Simulation summary

compound & symmetry & method & energy relative to the composition-weighted average of ScNbO4 and ScTaO4 in their P2/c forms [meV atom⁻¹] \\
\hline
Sc2TaNbO8 & P2 & GGA-PBEsol & 0.024 \\